First-principles data

## MgPt2Si2 (100) [C2/m], 9.9 Å thin film
HSE06 hybrid DFT results
N(E) within ~0.2 eV of EF: 0.201 states/eV per atom

## Zr2Ni2GaSb [I-42d]
DFT (PBEsol) results
lowest zone-center optical phonon frequency (negative if imaginary): 107.0 cm⁻¹

## ZrTiIr [C2/m], hafnium substitutional on zirconium, sublattice concentration 1/12
r2SCAN+SOC results
N(E) within ~0.4 eV of EF: 0.723 states/eV per atom

## Cu2VSe4 [P-42m]
MS0 results
remark: doubtful: it includes the strain energy of another functional's geometry
ΔHf: -0.37 eV per atom

## Nb3Mo3PtAl [R3], zinc substitutional on aluminum, sublattice concentration 1/4
r2SCAN+SOC results
remark: doubtful: it includes the strain energy of another functional's geometry
energy of substitution: 0.95 eV

## Ti5MoN6 [I4/mmm]
MACE-MPA-0 (machine-learned potential) results
transverse elastic wave velocity in the polycrystal: 4.849 km s⁻¹
Debye temperature from elastic constants: 707.4 K

## RhCu4Al5, (110) film, about 9 Å thick ({310} on the underlying cubic axes)
MGGAC results
N(E) within ~0.2 eV of EF: 0.310 states/eV per atom

## Ag4Br3I [I-42m], neutral I vacancy, 32-atom cell
RS-DDH results
highest spin magnetic moment among all atomic sites: 0.045 μ_B

## fergusonite gadolinium orthotantalate [C2/c], phosphorus substitutional on oxygen (3-fold site), sublattice concentration 1/16
HSE06 hybrid DFT results
calculated largest eigenvalue gap in the neighborhood of the Fermi level: 1.440 eV
calculated E_LUMO − E_HOMO: 1.438 eV
total spin moment ms of the cell: 29 μ_B
highest spin magnetic moment among all atomic sites: 6.954 μ_B

## In6AlP2As5 [R3m]
DFT-LDA results
calculated E_LUMO − E_HOMO: 0.000 eV

## AuCu5Zn2 [Pbam]
HSE06 hybrid DFT results
N(E) within ~0.4 eV of EF: 0.221 states/eV per atom

## RhPt2CuAl8 [P422]
MS1 results
N(E) within ~0.4 eV of EF: 0.392 states/eV per atom

## BaSr, (10-10) thin film, ca. 11 Å thick, outermost barium exchanged for calcium
PBEsol+SOC results
calculated band gap: 0.00 eV

## SiGe [P1], neutral Ge vacancy (site 3 of 7), 28-atom cell
r2SCAN meta-GGA results
mean radial shift ⟨Δr⟩ of the defect's first neighbours (negative if inward): -0.278 Å
maximum atomic displacement in the host lattice: 0.753 Å

## pyrite-type SiN2
AM05 results
calculated largest eigenvalue gap in the neighborhood of the Fermi level: 5.081 eV
calculated E_LUMO − E_HOMO: 5.081 eV

## InAl4N5 [I-4]
PBEsol+D3 results
me*: 0.27 m₀

## Hf2MnIr [P4/mmm]
r2SCAN meta-GGA results
ΔHf: -0.60 eV per atom

## VCrIrSi [F-43m], (110) surface, 4.1 Å film
PBEsol+DMFT results
maximum PM-phase persistent d-shell moment: 2.060 μ_B
max. d-shell μ_inst: 2.817 μ_B

## ZrTa2SiC4 (11-20) [P3m1], 5.0 Å thin film
r2SCAN meta-GGA results
CBM depth below vacuum: 3.54 eV

## YSc2PtGa3Ge2 (010) [Amm2], 17.8 Å thin film
optB88-vdW results
N(E) within ~0.2 eV of EF: 0.369 states/eV per atom

## Ba2UNiO6 [Fm-3m]
r2SCAN meta-GGA results
cell volume per atom: 14.5 Å³ per atom

## WMoSiGe3 [Cm], neutral vacancy on the tungsten sublattice, 36-atom cell, chemical potentials of the pure elements
AM05 results
remark: doubtful: it includes the strain energy of another functional's geometry
ΔEf: 1.99 eV

## SrCa2Au (110) [P4mm], 5.3 Å thin film
HSE06 hybrid DFT results
calculated band gap: 0.00 eV

## Cd4GeSe6 [Cc], tellurium substitutional on selenium (site 1 of 6), sublattice concentration 1/24
r2SCAN meta-GGA results
unit cell dimension a: 13.03 Å
lattice constant b: 7.567 Å
c-axis lattice parameter: 13.02 Å
average bond length at the dopant site (3 nearest neighbors): 2.739 Å
per-atom volume change ΔV/V0: 1.143 %

## Pb4CdTe5, (100) thin film, thickness ≈ 8 Å, indexed as {322} in the underlying cubic cell, S substituted for the outermost Te
HSE06 hybrid DFT results
ionization potential (IP): 4.82 eV

## In5GaN4As2 [P1], phosphorus substitutional on arsenic (next to 1 Ga and 3 In), sublattice concentration 1/4
DFT (PBEsol) results
energy of substitution: -0.32 eV

## HfZrB4 (11-20) [P6/mmm], 6.3 Å thin film
r2SCAN+SOC results
E_vac − EF: 4.14 eV

## Nb6Mn3O11 [P-3m1], neutral O vacancy (next to 2 Mn and 2 Nb), 40-atom cell
DFT (PBEsol) results
remark: not the ground state; doubtful: the moment doesn't fit the electron count, so bands are partly filled on this k-mesh
total spin moment ms of the cell: 28.88 μ_B
highest spin magnetic moment among all atomic sites: 4.190 μ_B

## Ni4SnSiO8 [F-43m]
MACE-MPA-0 (machine-learned potential) results
B0: 181 GPa

## SrTa2O6 (strontium metatantalate) [P-31m]
DFT-LDA results
remark: doubtful: it includes the strain energy of another functional's geometry
ΔHf: -3.35 eV per atom

## Zr2NiAsP (11-20) [P63/mmc], 3.8 Å thin film
r2SCAN meta-GGA results
surface formation energy: 1.70 J/m²

## PtAu3 [P-6m2], silver substitutional on platinum, sublattice concentration 1/9
r2SCAN meta-GGA results
remark: doubtful
N(E) within ~0.4 eV of EF: 0.411 states/eV per atom